First-principles data

[r2SCAN+U] monoclinic Na4MnOF4 in Cm: mean atomic volume = 12.1 Å3/atom